Q: What does DFT-r2SCAN give for Co4Rh4IrBe3 [P4/mmm, #123]?
A: The B_0 is 227 GPa.

Q: What does SCAN give for Zn4AsTeSeI [I-4, #82]?
A: The calculated E_g^dir is 1.57 eV and the bandgap calculated with spin–orbit coupling (SOC) is 1.38 eV.

Task: estimate the r²SCAN+DMFT at 600 K, paramagnetic result for Ti3O5 [Cmc2_1, #36] (double counting: following, bands: r2scan, kelvin: 600).
Answer: largest long-lived local moment along one axis in paramagnetic DMFT 0.94 μB and largest equal-time local moment ⟨m_z²⟩^(1/2) from dynamical mean-field theory (DMFT) 1.34 μB

Task: estimate the r²SCAN+U result for MoOF [Pmn21].
Answer: shear modulus G 42 GPa and elastic modulus 116 GPa

Task: estimate the DFT-r2SCAN result for Sr4Mo4O11 [C2/m, #12].
Answer: E_f -2.5 eV/atom

Task: estimate the r²SCAN+U result for Cu2In2O5 [Pna21].
Answer: B_0 146 GPa

Q: What does DFT-r2SCAN give for SrTiInSi2 [P4_2/mmc, #131]?
A: The average volume per atom is 21 Å^3/atom.

Q: What does spin-polarised G0W0@HSE06 (with PBEsol+U's spin-orbit coupling added) give for VSb2O6 [P-31m, #162] (start: HSE06)?
A: The HSE06+G0W0 band gap with spin-orbit coupling is 2.05 eV, the conduction-band-edge exchange splitting ΔE_ex (G₀W₀/HSE06 + SOC) is 0.00 eV and the onset of unoccupied d states measured from E_C (G0W0+SOC, HSE06 starting point) is 3.85 eV.

Q: What does DFT-r2SCAN give for SrBi2SiO6 [Cmc2_1, #36]?
A: The crystal density is 6.92 g cm⁻³ and the energy of cohesion is 5.07 eV/atom.

Q: What does DFT-r2SCAN give for MnTlAs [P4/nmm, #129]?
A: The B_0 is 25 GPa.

Q: What does DFT-r2SCAN give for ScNi2Si3 [I4/mmm, #139]?
A: The E_f is -0.7 eV/atom.

Q: What does DFT-r2SCAN give for Sr2FeAuS4 [P-1]?
A: The crystal density is 4.25 g cm⁻³, the E_compound − E_competing phases is 62 meV/atom and the energy of cohesion is 4.31 eV/atom.

Task: estimate the DFT-r2SCAN result for CuHfO3 [P2_1, #4].
Answer: maximum magnetic moment on an individual atom 0.61 μB, saturation magnetic polarisation J_s 0.00 T and ferromagnetic stabilization energy relative to the lowest competing magnetic order -66 meV per magnetic atom

Task: estimate the r²SCAN+U result for CuO2 [Pnnm, #58].
Answer: shear modulus G 48 GPa and elastic modulus 128 GPa

Q: What does DFT-r2SCAN give for CaIn2TiO6 [Ibca, #73]?
A: The average volume per atom is 13 Å^3/atom.

Q: What does DFT-r2SCAN give for ZrTiMn3Ni [R3m, #160]?
A: The shear modulus G is 86 GPa and the elastic modulus is 205 GPa.